Calculated properties

With r²SCAN, we obtain for Cu3SbSe3 (space group R-3, No. 148) a mass per unit volume of 6.08 g/cm3, an energy above the lowest-energy combination of other phases of 72 meV atom⁻¹ and a cohesive energy (E_coh) of 3.26 eV per atom.

Calculations on ZnPtO3 (space group R-3) with r2SCAN+rVV10 yield a mass per unit volume of 9.55 g/cm3, an energy above the lowest-energy combination of other phases of 28 meV atom⁻¹ and a cohesive energy (E_coh) of 4.32 eV per atom.

Calculations on Li2Ni5Ga (space group I4/mmm, No. 139) with GGA-PBE yield a mass per unit volume of 6.97 g/cm3, an energy above the lowest-energy combination of other phases of 48 meV atom⁻¹, a cohesive energy (E_coh) of 3.84 eV per atom and a density of states at the Fermi level of 0.90 per eV per atom.

Calculations on Na3W2Br9 (space group Cm) with r2SCAN+rVV10 yield a mass per unit volume of 4.95 g/cm3, an energy above the lowest-energy combination of other phases of 63 meV atom⁻¹ and a cohesive energy (E_coh) of 3.42 eV per atom.

With r²SCAN, we obtain for G-phase Ti6Ni7Al16 a mass per unit volume of 4.65 g/cm3, an energy above the lowest-energy combination of other phases of -29 meV atom⁻¹, a cohesive energy (E_coh) of 4.68 eV per atom and a density of states at the Fermi level of 0.35 per eV per atom.

With r2SCAN+U, we obtain for CdCoTc2O6 (space group R3, No. 146) a mass per unit volume of 6.63 g/cm3 and an energy above the lowest-energy combination of other phases of 39 meV atom⁻¹.

With r²SCAN, we obtain for Co7Ni (space group P4/nmm, No. 129) a mass per unit volume of 9.07 g/cm3, an energy above the lowest-energy combination of other phases of 12 meV atom⁻¹, a cohesive energy (E_coh) of 4.72 eV per atom and a density of states at the Fermi level of 0.68 per eV per atom.

With r2SCAN+U, we obtain for FeSbO4 (space group Pmn2_1, No. 31) a mass per unit volume of 5.91 g/cm3. Experiment gives FeSbO4 (rutile, P42/mnm) a density of 6 g/cm³ (powder).

With r2SCAN+rVV10, we obtain for TlMn3AlO8 (space group R-3m, No. 166) a mass per unit volume of 4.72 g/cm3, an energy above the lowest-energy combination of other phases of 46 meV atom⁻¹ and a cohesive energy (E_coh) of 5.16 eV per atom.

Calculations on CaIn2AsP (space group P-3m1, No. 164) with r2SCAN+rVV10 yield a mass per unit volume of 4.90 g/cm3, an energy above the lowest-energy combination of other phases of 4 meV atom⁻¹ and a cohesive energy (E_coh) of 3.59 eV per atom.

Calculations on RuAsTe (space group P21/c) with r²SCAN yield a mass per unit volume of 8.43 g/cm3, an energy above the lowest-energy combination of other phases of -50 meV atom⁻¹ and a cohesive energy (E_coh) of 4.29 eV per atom. Measurements on it find a density of 8.58 g/cm³ (arsenopyrite type, 298 K, X-ray density).

Calculations on Cs2CdTcCl6 (space group Fm-3m, No. 225) with r2SCAN+rVV10 yield a mass per unit volume of 4.00 g/cm3, an energy above the lowest-energy combination of other phases of 134 meV atom⁻¹ and a cohesive energy (E_coh) of 3.35 eV per atom.